DFT results

Task: estimate the r2SCAN ΔSCF result for an O atom (bonded to 3 Al at 1.78 to 1.82 Å; 2.7 Å from the defect's centre; 3.8 Å into the amorphous Al2O3 from the electrode's outer plane) at an O vacancy (3.9 Å into the amorphous Al2O3 from the electrode's outer plane) in a stack of amorphous Al2O3 between TiN(001) electrodes with 5.2 more O per nm² (remark: atoms' shifts narrowly missed their lab check; one small model of the interface; the stack has a lower, rebuilt form; the oxide's binding energies are probably too high).
Answer: core-level O 1s binding energy (from the Fermi level, calibrated to one measured line) 531.78 eV

Task: estimate the rev-vdW-DF2//r2SCAN+rVV10 result for the reaction AlBr* + F* + SiBr4(g) → AlBr2* + SiFBr3(g) at a top Al atom (originally bonded to 3 F and 3 O) on fluorinated α-Al₂O₃(0001) with 10.2 F/nm² (reconstructed surface, 1.37 nm² cell) (remark: not checked against measurements; the starting site has a lower form; the surface has many rebuilt forms, and lower ones may exist).
Answer: reaction energy of the ligand's uptake -0.15 eV

Task: estimate the optB88-vdW//rev-vdW-DF2 result for the reaction Ti(CH3C(CH2)CH3)(N(CH3)2)2Cl* → Ti(N(CH3)2)2Cl* + CH3C(CH2)CH3* on Al-terminated Al3Ti(110) (remark: the same calculation in rev-vdW-DF2 missed its lab check).
Answer: activation barrier from the adsorbed reactant 0.52 eV

Q: What does DFT (r2SCAN) give for Ru-for-Zr substitution in amorphous Zr₄₁Si₁₁N₄₈ (averaged over the different sites) (remark: not checked against measurements; a learned potential made the glass)?
A: The substitution energy (against bulk Ru and bulk Zr) is 3.98 eV.

Task: estimate the rev-vdW-DF2 result for the SiH₃OH adsorbate on Mo(111).
Answer: zero-point energy change on adsorption -0.07 eV, net Bader charge on the adsorbate -0.73 e, work function change on adsorption (one adsorbate per 1.2 nm²) -0.17 eV and highest harmonic wavenumber of the adsorbate 3654 cm-1

Task: estimate the scalar-relativistic r2SCAN result for the Rh–Hg pair (neutral atoms, isolated) (lowest-energy state found, separate α and β spatial orbitals) (remark: spin-contaminated, so the true ground state's may differ).
Answer: net number of unpaired spins (0.45 Å apart) 1, net number of unpaired spins (1.2 Å apart) 1, net number of unpaired spins (1.3 Å apart) 1 and net number of unpaired spins (2.4 Å apart) 1

Q: What does ωB97M-V//PBE0-D3(BJ) give for the gas-phase reaction PMe2(hmds) → PMe2 + hmds (hmds: bis(trimethylsilyl)amido) (remark: not checked against measurements)?
A: The bond dissociation enthalpy at 298 K is 345.7 kJ/mol, the Gibbs energy of reaction at 298 K and 1 bar is 281 kJ/mol, the Gibbs energy of reaction at 500 K and 1 bar is 236 kJ/mol and the Gibbs energy of reaction at 700 K and 1 bar is 193 kJ/mol.

Q: What does binary-encounter-Bethe (BEB) theory on Hartree-Fock orbitals with an ωB97M-V threshold give for gaseous SiF2ClI (name: chlorodifluoroiodosilane) (remark: not checked against measurements)?
A: The electron-impact ionization rate coefficient (Maxwellian electrons, kT = 2 eV) is 2.9e-16 m³/s, the electron-impact ionization rate coefficient (Maxwellian electrons, kT = 3 eV) is 2.4e-15 m³/s, the electron-impact ionization rate coefficient (Maxwellian electrons, kT = 5 eV) is 1.5e-14 m³/s and the electron-impact ionization rate coefficient (Maxwellian electrons, kT = 10 eV) is 7.9e-14 m³/s.

Task: estimate the r2SCAN + Landauer transport result for interstitial O at the 104° (2 3̄ 5)/(1̄ 0 1̄) asymmetric grain boundary in MnP-type NiSi (site at rank 141 of 156 in descending stability according to a machine-learned interatomic potential, solute atoms per area 0.79 nm⁻²) (remark: this method missed its lab check on pure metals' clean boundaries; may depend on the cell's size; may not be converged).
Answer: specific resistance added to the clean boundary's 0.050 fΩ m², specific resistance 1.98 fΩ m², mean electron reflection probability (incident from the (2 -3 5) grain) 52.6 %, mean electron reflection probability (incident from the (-1 0 -1) grain) 56.1 % and Landauer conductance per area 0.2739 ×10¹⁵ S/m²

Task: estimate the ωB97M-V//ωB97X-D3(BJ) result for the gas-phase reaction MoCp2 + Si(NH2)4 → MoH(NHSi(NH2)3)Cp2 (second reactant: a molecular model of an amino group; surface modeled: silicon nitride) (remark: not checked against measurements).
Answer: reaction enthalpy at 298 K -48.4 kJ/mol, Gibbs energy of reaction at 100 °C and 1 bar 23.7 kJ/mol, Gibbs energy of reaction at 200 °C and 1 bar 43.2 kJ/mol, Gibbs energy of reaction at 300 °C and 1 bar 62.6 kJ/mol and Gibbs energy of reaction at 400 °C and 1 bar 81.8 kJ/mol

Task: estimate the DFT (r2SCAN) result for an O atom (bonded to 4 Zn; 3.42 Å from the defect) at interstitial H (charge +1; as a hydroxyl; nearest metals Zn at 2.5 Å, Zn at 2.5 Å, Zn at 2.7 Å, Zn at 2.9 Å and Zn at 3.2 Å) in a-GaZnO (Ga:Zn = 1:2) (remark: not checked against measurements; a learned potential made the glass; includes a lasting rearrangement of the glass; without the cell's charged background, about 0.2 eV higher per unit of positive charge; with the core hole its sign may differ).
Answer: initial-state O 1s binding-energy shift (relative to its element's mean in the defect-free film) -0.09 eV and initial-state O 1s binding-energy shift (relative to the same atom without the defect) 0.11 eV

Q: What does DFT (r2SCAN) give for the 12 In atoms in amorphous mixed oxide of indium, gallium and zinc in the atomic proportions 1:1:4 (sample 2, generated by quenching, no defect introduced) (remark: such values missed their lab check, which had only other elements; a learned potential made the glass)?
A: The mean size of the quadrupole coupling C_Q of ¹¹⁵In (over all) is 188 MHz, the mean size of the quadrupole coupling C_Q of ¹¹⁵In (over the 5 bonded to 5 O) is 210 MHz and the mean size of the quadrupole coupling C_Q of ¹¹⁵In (over the 7 bonded to 6 O) is 173 MHz.